Calculated properties

Cd₂MnO₃ (Immm) | PBE+U | lattice constant a 3.299 Å | b 4.722 Å | lattice parameter c 9.969 Å
ordered Ba₀.₅Sr₀.₅O₁₀ (P422), +1% [110] uniaxial strain | PBE+D3(BJ) | lattice constant a 5.746 Å | lattice parameter c 9.077 Å | volumetric mass density 3.020 g/cm^3 | average distance from each atom to its closest neighbor 1.400 Å | shortest bond length from O to its first coordination sphere 1.231 Å | distance from oxygen to the furthest atom in its first coordination sphere 1.277 Å
Al₃NO₃ (R3̄m), +1% [0001] uniaxial strain | PBEsol | lattice constant a 5.620 Å | lattice parameter c 14.14 Å | volumetric mass density 3.683 g/cm^3 | average distance from each atom to its closest neighbor 1.859 Å | shortest bond length from Al to its first coordination sphere 1.830 Å | distance from aluminum to the furthest atom in its first coordination sphere 1.979 Å; vs measured: unstrained Al3NO3 (cubic, Fd-3m): density 3.78 g/cm³ (calculated from lattice parameter)
ScAl₂N₃ (Cm), -1.2% [100] uniaxial strain | PBE | lattice constant a 11.62 Å | b 3.272 Å | lattice parameter c 7.668 Å | volumetric mass density 3.296 g/cm^3 | average distance from each atom to its closest neighbor 1.926 Å | shortest bond length from Sc to its first coordination sphere 2.019 Å
InBSb₂ (R3m) | r2SCAN | lattice constant a 4.144 Å | lattice parameter c 21.20 Å | volumetric mass density 5.832 g/cm^3 | average distance from each atom to its closest neighbor 2.441 Å | shortest bond length from In to its first coordination sphere 2.722 Å | distance from indium to the furthest atom in its first coordination sphere 2.811 Å
Sn₂GeSe₆ (P3̄1m), (0001) biaxial strain, ε = -1.2% | r²SCAN+D3(BJ) | lattice constant a 6.420 Å | lattice parameter c 6.274 Å | volumetric mass density 5.813 g/cm^3 | average distance from each atom to its closest neighbor 2.595 Å | shortest bond length from Sn to its first coordination sphere 2.688 Å | distance from tin to the furthest atom in its first coordination sphere 2.688 Å
TiSi (Cmmm) | PBEsol | lattice constant a 3.607 Å | b 4.131 Å | lattice parameter c 3.790 Å | volumetric mass density 4.467 g/cm^3 | average distance from each atom to its closest neighbor 2.616 Å | shortest bond length from Si to its first coordination sphere 2.616 Å; vs measured: TiSi (orthorhombic, Pnma): density 4.24 g/cm³
LiFe₆P₄ (P6̄m2) | PBE | lattice constant a 6.788 Å | lattice parameter c 3.127 Å
ordered Ir₂Ge₀.₅Si₀.₅ (P6̄m2), under 2.5 GPa | PBEsol | lattice constant a 4.187 Å | lattice parameter c 5.449 Å | volumetric mass density 17.46 g/cm^3 | average distance from each atom to its closest neighbor 2.505 Å | average distance from the Ir site to its first coordination shell 2.706 Å
CuInSn₂O₆ (Pmm2) | PBEsol | lattice constant a 3.429 Å | b 7.917 Å | lattice parameter c 5.105 Å | volumetric mass density 6.133 g/cm^3 | average distance from each atom to its closest neighbor 2.003 Å | shortest bond length from Sn to its first coordination sphere 1.956 Å
Cd₂Nb (Fddd) | PBEsol (remark: doubtful) | lattice constant a 5.240 Å
ordered ZrGe₀.₇₅Sn₀.₂₅ (P3m1), (0001) biaxial strain, ε = +2.4% | PBEsol | lattice constant a 3.654 Å | lattice parameter c 15.17 Å | volumetric mass density 6.640 g/cm^3 | average distance from each atom to its closest neighbor 2.702 Å | shortest bond length from Zr to its first coordination sphere 2.722 Å | distance from zirconium to the furthest atom in its first coordination sphere 3.654 Å